Within SevenNet-l3i5 (machine-learned potential), the beryllium cadmium zinc selenide Be2CdZn2Se5 in R3m is found to have a G_Hill of 23.06 GPa, an E_Hill of 61.00 GPa, an elastic stiffness coefficient c11 of 86.03 GPa, an elastic stiffness coefficient c12 of 38.93 GPa, an elastic stiffness coefficient c13 of 36.88 GPa and an elastic stiffness coefficient c33 of 124.2 GPa.
Ba2FeAuN in P4/mmm was studied in SevenNet-0 (machine-learned potential), where its G_Hill equals 13.36 GPa, its E_Hill equals 35.21 GPa, its elastic stiffness coefficient c11 equals 51.45 GPa, its elastic stiffness coefficient c12 equals 21.80 GPa, its elastic stiffness coefficient c13 equals 11.16 GPa and its elastic stiffness coefficient c33 equals 107.2 GPa.
Within PET-OMAD-S (machine-learned potential), Mg3Ca intermetallic in Pm-3m is found to have a G_Hill of 16.66 GPa, an E_Hill of 42.02 GPa, an elastic stiffness coefficient c11 of 40.25 GPa, an elastic stiffness coefficient c12 of 23.82 GPa, an elastic stiffness coefficient c44 of 26.66 GPa and a VRH Poisson's ratio of 0.261.
Within PBEsol, CaZnAsF in P4/nmm is found to have a G_Hill of 33.35 GPa, an E_Hill of 85.45 GPa, an elastic stiffness coefficient c11 of 148.7 GPa, an elastic stiffness coefficient c12 of 24.43 GPa and an elastic stiffness coefficient c13 of 39.17 GPa.
the barium molybdenum oxide BaMo2O4 in Imma was studied in PBEsol, where its G_Hill equals 21.94 GPa, its E_Hill equals 62.31 GPa, its largest atomic spin magnetic moment equals 1.366 Bohr magnetons, its VRH Poisson's ratio equals 0.420, its longitudinal wave speed c_L in a polycrystal equals 4.792 km s⁻¹ and its v_t (polycrystal) equals 1.783 km s⁻¹.
Within PET-OMat-S (machine-learned potential), HfTaNb in I4mm is found to have a G_Hill of 34.00 GPa, an E_Hill of 93.94 GPa, an elastic stiffness coefficient c11 of 198.3 GPa, an elastic stiffness coefficient c12 of 87.28 GPa, an elastic stiffness coefficient c13 of 104.5 GPa and an elastic stiffness coefficient c33 of 201.1 GPa.
HfPd2Ni intermetallic in I4/mmm was studied in PBEsol (remark: doubtful: differences from other cells or methods may come from unequal k-meshes, smearings or other settings), where its G_Hill equals 78.97 GPa, its E_Hill equals 209.1 GPa, its elastic stiffness coefficient c11 equals 255.8 GPa, its elastic stiffness coefficient c12 equals 171.7 GPa, its elastic stiffness coefficient c13 equals 159.8 GPa and its elastic stiffness coefficient c33 equals 286.6 GPa.
ordered InP0.5Sb0.5 in R3m was studied in N12, where its G_Hill equals 25.40 GPa, its E_Hill equals 65.35 GPa, its elastic stiffness coefficient c11 equals 87.58 GPa, its elastic stiffness coefficient c12 equals 34.73 GPa, its elastic stiffness coefficient c13 equals 28.37 GPa and its elastic stiffness coefficient c33 equals 100.7 GPa.